Simulation summary

LAK on r2SCAN geometries predicts that an O atom (neighbours Ga at 1.86 Å (which has 5 O), Zn at 1.92 Å (4 O), Zn at 1.95 Å (3 O); 5.43 Å from the defect) at an O vacancy holding one H (charge 0; as H on metal; the missing O was bonded to 2 Ga and 2 Zn; nearest metals Zn at 1.9 Å, Zn at 2.0 Å, Ga at 2.4 Å, Ga at 2.4 Å and Zn at 3.1 Å) in amorphous Ga-Zn oxide (Ga:Zn = 1:1) (remark: a learned potential made the glass; this form is never the stable one in HSE06) has a s-channel spin population in the atom's projector augmented-wave sphere of 0.005 electrons and an atomic p spin population (PAW sphere) of 0.050 electrons.

HSE06 on r2SCAN geometries gives an O atom (bonded to 1 In and 2 Ga; 2.72 Å from the defect) at interstitial H (charge -1; as H on metal; nearest metals Ga at 1.6 Å, Zn at 3.0 Å, In at 3.0 Å, Zn at 3.1 Å and Ga at 3.2 Å) in a-InGaZnO₄ (cooling rate 270 K/ps) (remark: such values missed their lab check; a learned potential made the glass; usually not the lowest form at this charge; includes a lasting rearrangement of the glass) an electric quadrupole coupling constant C_Q of the O-17 nucleus of 5.18 MHz.

scalar-relativistic r2SCAN gives an isolated neutral Sc–Y atom pair (lowest-lying electronic state obtained) an E(next) − E(lowest) for the electron configurations found at R = 0.25 Å of 0.03 eV, an E(next) − E(lowest) for the electron configurations found at R = 0.3 Å of 0.41 eV, an E(next) − E(lowest) for the electron configurations found at R = 0.35 Å of 0.40 eV, an E(next) − E(lowest) for the electron configurations found at R = 0.4 Å of 0.30 eV, an E(next) − E(lowest) for the electron configurations found at R = 0.45 Å of 0.40 eV and an E(next) − E(lowest) for the electron configurations found at R = 0.5 Å of 0.80 eV.

B2GP-PLYP-D3(BJ)//ωB97X-D3(BJ) predicts that the gas-phase dissociation MoO2(OMe)2 → MoO2(OMe) + OCH3 (remark: not checked against measurements) has a D_0 of 4.29 eV.

harmonic transition-state theory on optB88-vdW//rev-vdW-DF2 gives CH₃* → CH₂* + H* on Ni/Si-terminated NiSi(111) (remark: the same calculation in rev-vdW-DF2 missed its lab check on barriers) a log10 of the rate constant of the forward reaction in s⁻¹ at 200 °C of -3.1, a log10 of the rate constant of the forward reaction in s⁻¹ at 300 °C of -0.4, a log10 of the rate constant of the forward reaction in s⁻¹ at 400 °C of 1.5 and a log10 of the site-normalized backward rate constant in s⁻¹ at unit coverages, 300 °C of 1.5.

r2SCAN+rVV10 gives one titanium atom on an unsupported GaS monolayer with one sulfur vacancy on the upper side (remark: this method missed its lab check) a transition-state energy for penetration relative to the free atom of -2.13 eV, a transition-state energy for passing through the sheet, relative to bulk Ti of 2.74 eV and an energy relative to an adatom on the pristine sheet at the transition state for passing through of -0.92 eV.

HSE06 predicts that the C interstitial (Cᵢ) in β-Si₃N₄ (space group P6₃/m, no. 176) (total magnetic moment 1 μB for q = -1 and 0 μB for q = -2, metastable configuration at q = -2) (remark: one vibration describes it poorly; such values missed their lab check) has an electron–phonon coupling strength (Huang–Rhys factor) in charge state -1, from the geometry of charge state -2 of 38, an effective harmonic phonon energy of the q = -1 potential energy curve in the -1/-2 configuration coordinate diagram of 42 meV, an electron–phonon coupling strength (Huang–Rhys factor) in charge state -2, from the geometry of charge state -1 of 28, an effective harmonic phonon energy of the q = -2 potential energy curve in the -1/-2 configuration coordinate diagram of 28 meV, a PL FWHM (0 K, electron capture, initial charge -1) of 0.44 eV and a FWHM at 0 K of the luminescence from hole capture by a centre of charge -2 of 0.55 eV.

r²SCAN gives a freestanding 3.98-nm-thick (110)-oriented thin film of cubic Ta (space group Im-3m, no. 229) (17-layer slab) (remark: not checked against measurements) a per-atom excess energy E_exc vs. bulk (0 K) of 0.145 eV per atom and an energy relative to bulk, normalised to the nominal surface area (T = 0 K) of 2.54 J m⁻².

PBEsol on r2SCAN geometries predicts that substitutional Ir on the Ni site in amorphous Ni₆₀Nb₄₀ (averaged over sites) (remark: the same calculation in r2SCAN missed its lab check; a learned potential made the glass; only 2 sites gave a value; sites were chosen for an easy hop of the host's atom) has an excess activation energy of vacancy-mediated hopping over Ni's own (hop barrier difference less vacancy binding) of -0.02 eV.

r2SCAN + Boltzmann transport with a constant mean free path gives AuCu3-type ScIn₃ (r²SCAN geometry) (remark: this method missed its lab check) a low-field Hall coefficient R_0 at T = 295 K of -1.64 ×10⁻¹⁰ m³/C.

r2SCAN+rVV10 predicts that near-interface Si dangling bond (back bonds: 2 Si, 1 O) in a HfO₂/SiO₂/Si(001) stack (0.6 Å into the Si from interface 1, the upper (001) face of Si against SiO2, total charge 0, reaction: Si• + NH3 → Si-NH2 + H) (remark: one path at one site in one model; the bonds that change differ from those named; the released atom ends up bonded, not free; may include a change elsewhere in the stack; not checked against measurements) has a transition-state energy relative to the isolated neutral dangling bond and gas-phase NH₃ of 0.14 eV.

HSE06 predicts that a Na atom occupying a Ge lattice site (Na_Ge) in α-quartz GeO₂ (space group P3₁21, no. 152) (remark: this charge state isn't settled) has a nearest-neighbour Na–O distance, charge state -3 of 2.19 Å and a Na displacement from the ideal lattice site, charge state -3 of 0.27 Å.

rev-vdW-DF2//r2SCAN+rVV10 predicts that the reaction W(CO)6 → W(CO)5* + CO* at a full inhibitor layer of butanethiol (bound by BuSH → C4H9S* + ½ H2; 5.6 per nm²), less one molecule per cell, on clean TiN(100) (surface cell area 1.78 nm²) (remark: not checked against measurements; an unconfirmed saddle; the reference layer relaxed to a lower form) has a transition-state energy relative to the separated reactants of 2.69 eV and a shift of the transition-state energy by the inhibitor, inhibited less uninhibited surface, each at its best site of 3.29 eV.

HSE06 predicts that a Cu atom occupying a Ti lattice site (Cu_Ti) in anatase (TiO₂) (charge -2, spin 1/2, about C2v symmetry, nucleus: Cu with 6 O at 1.95 to 2.32 Å, part of the defect and with the most spin) (remark: transition-metal guests' couplings missed their lab check; the orbital term is left out, and may be large) has a ⁶³Cu anisotropic hyperfine constant b (A∥ = a + 2b) of -292 MHz.

r2SCAN+rVV10 gives an S atom (in C12H15HfS; bonded to H and Hf; accepting 2 H bonds from O) of the adsorbed product of the step O-Hf(MeCp)2(OMe)* + H2S → O-Hf(MeCp)2(SH)* + MeOH (earlier: Hf(MeCp)2Me(OMe) binds at O-H and loses Me as CH4) on α-cristobalite SiO2(101) with 4.9 single silanols per nm² (coverage 0.61 per nm²) (remark: the product may have lower forms) a S–H bond length of 1.34 Å, a S–Hf bond length of 2.52 Å, a smallest hydrogen–acceptor separation in hydrogen bonds donated to this atom by oxygen of 2.25 Å and a height h above the top non-H atom of the adsorbate-free slab of 2.2 Å.

HISS gives a single oxygen vacancy with an added NH unit near the amorphous Al₂O₃/amorphous InGaZnO₄ heterointerface (distance from interface 1 into the amorphous Al₂O₃: 5.1 Å) (remark: one site in one model; a metastable level in HSE06; the passivant doesn't stay bonded at the defect; the same calculation in HSE06 missed its lab check) a (+2/+1) charge transition level above the a-InGaZnO₄ VBM of 2.13 eV and a (+1/0) charge transition level above the a-InGaZnO₄ VBM of 1.13 eV.

rev-vdW-DF2 gives the reaction Rh(C2H4)2(acac)(g) + 43/4 O2(g) → Rh(s) + 7 CO2(g) + 2 CO(g) + 15/2 H2O(g) (acac: acetylacetonate) (remark: this method missed its lab check, putting depositions too far uphill) a reaction energy (electronic) of -42.85 eV, a reaction free energy ΔG(T = 200 °C, p_i = 1 bar for each gas) of -45.86 eV, a reaction free energy ΔG(T = 300 °C, p_i = 1 bar for each gas) of -46.51 eV and a reaction free energy ΔG(T = 400 °C, p_i = 1 bar for each gas) of -47.15 eV.

ωB97M-V//ωB97X-D3(BJ) gives the dissociation of gaseous HfCl₃(NCO)⁻ into HfCl₃ and NCO⁻ (remark: not checked against measurements) a dissociation energy D_0 of 3.13 eV.

RPBE on rescaled rev-vdW-DF2 geometries predicts that substitutional In at a site 1.5 Å below the W(100) surface (remark: the same calculation in rev-vdW-DF2 missed its lab check on pure metals) has a ΔE_sub (In from InH₃(g) − 3/2 H₂(g), W to W(s)) of -0.19 eV and an E_seg (vs. equivalent site 4.6 Å deep, negative when this site is preferred) of -0.85 eV.

HSE06 (partly with r2SCAN force constants) + T-matrix and Boltzmann transport gives Cu on B's site in cubic BAs (space group F-43m) (charge -2, no free-carrier scattering) (remark: the same calculation in r2SCAN missed its lab check on dopants that give free carriers) a lattice thermal conductivity (LTC) with 1 × 10^17 defects/cm^3 at T = 300 K of 1580 W m-1 K-1, a 300 K lattice thermal conductivity at a defect density of 1E18 cm-3 of 1290 W m-1 K-1, a κ_lat(300 K) at a defect concentration of 1×10¹⁹ cm⁻³ of 552 W m-1 K-1, a lattice thermal conductivity at 300 K for a defect concentration of 1 × 10²⁰ cm⁻³ of 151 W m-1 K-1 and a lattice part of the thermal conductivity at 300 K with 1 × 10²¹ defects per cm³ of 53.2 W m-1 K-1.

transition-state theory on optB88-vdW//r2SCAN+rVV10 predicts that GaCl3 adsorbed on a full inhibitor layer of butanethiol (bound by BuSH → C4H9S* + ½ H2; 5.9 per nm²), less one molecule per cell, on bare Mo(110) (1.54 nm² cell, gas at 10 Pa) (remark: not checked against measurements; with estimated vibrations) has a log₁₀ of the equilibrium fractional surface coverage of the undissociated molecule at 250 °C, reactions excluded of -7.8.

r2SCAN+rVV10 predicts that vacancy-compensated Ba-doped ZrO₂ (monoclinic, P21/c) with 3.12% Ba on cation sites and 1.56% vacancies on O sites (epitaxially strained to the (001) plane of the polar phase at 0% biaxial strain, in its own lowest-energy orientation, single Zr₃₁BaO₆₃ SQS) has a cell volume normalized per cation site of 35.02 Å3 and a mean in-plane stress (tensile positive) of -0.7 GPa.

RPBE predicts that N_i at the (011) twin in C54 TiSi₂ (area per solute 1.13 nm², axis convention a < b < c) (remark: not checked against measurements; the fracture surfaces are metastable) has a Rice-Wang ΔW_sep per solute, no solute migration to a better surface site after cleavage (< 0 embrittling) of -1.37 eV.

r2SCAN on HSE06 geometries predicts that Co on Hf's site in monoclinic HfO2 (space group P21/c) (charge -1, spin 2, about C1 symmetry) has a spin population summed over all Co atoms of 3.07 electrons, a spin population summed over all Hf atoms of 0.02 electrons and a spin population summed over all O atoms of 0.91 electrons.

PBEsol + Landauer transport predicts that Al at the Σ3 (111)[1-10] symmetric tilt grain boundary (coherent twin) in fcc Ir (substituting for Ir, 5.21 solute atoms per nm²) (remark: the same calculation in r2SCAN missed its lab check on pure metals' clean boundaries; may not be converged) has a solute contribution to the specific grain boundary resistance of 0.538 fΩ m², a specific resistance of 0.635 fΩ m², a mean electron reflectance of 54.9 % and a conductance per area from the Landauer formula of 0.8649 ×10¹⁵ S/m².

r2SCAN+rVV10 gives pyridine adsorbed on bare β-Mo2N(001) (molecular adsorption, coverage 0.69 nm⁻²) (remark: this method missed its lab check; the surface is metastable, as it has a lower form) a ΔE_ads (negative means binding) of -3.05 eV.

transition-state theory on rev-vdW-DF2//r2SCAN+rVV10 gives the reaction MoCl5 → MoCl4* + Cl* on adsorbate-free amorphous Al₂O₃ (cell footprint 1.11 nm², gas pressure set to 10 Pa) (remark: this method missed its lab check on sticking probabilities; an upper limit; no saddle was found; one patch of a glass that a learned potential made) a log10 of the reactive sticking coefficient at 250 °C of 0.0.

rev-vdW-DF2 predicts that the AlH(acac) fragment on mixed-terminated (Al/Ni) NiAl(110) (acac: acetylacetonate) has a smallest bond length between Al of the adsorbate and Ni of the surface of 2.38 Å, a shortest adsorbate-surface Al-Al bond length of 2.86 Å, a smallest bond length between H of the adsorbate and Ni of the surface of 1.59 Å, a longest C-C bond length in the adsorbate of 1.49 Å, a d(Al–O) in the adsorbate of 1.83 Å and a d(C–O) in the adsorbate of 1.30 Å.

HSE06 on r2SCAN geometries gives an O atom (bonded to 1 Ga and 2 Zn; 2.78 Å from the defect) at an O vacancy holding one H (charge +1; as H on metal; the missing O was bonded to 3 Ga; nearest metals Ga at 1.7 Å, Ga at 2.0 Å, Ga at 2.2 Å, Ga at 3.5 Å and Ga at 3.5 Å) in amorphous 1:3:2 indium-gallium-zinc oxide (remark: such values missed their lab check; a learned potential made the glass) an electric quadrupole coupling constant C_Q of the O-17 nucleus of 6.01 MHz.

RPBE predicts that the (10-16) twin boundary of WC-structured TaN (remark: not checked against measurements) has a GB energy of 2.356 J m⁻².

r2SCAN+rVV10 predicts that a regular Al-O bond near the interface of amorphous Al2O3 on amorphous InGaZn4O7 (0.9 Å into the amorphous Al2O3 from interface 1, total charge 0, reaction: Al-O + H2 → Al-H + H-O) (remark: one path at one site in one model; not checked against measurements) has an energy of the transition state with respect to the neutral site plus free H₂ of 1.83 eV and a final-state energy relative to the isolated neutral site and gas-phase H₂ of 1.45 eV.

r2SCAN-D4//ωB97X-D3(BJ) predicts that the gas-phase ion-pair formation e⁻ + Y(vinyl)Cl2 → YCl2⁺ + C2H3⁻ + e⁻ (remark: not checked against measurements) has a reaction threshold energy from thermochemistry at 0 K of 9.40 eV.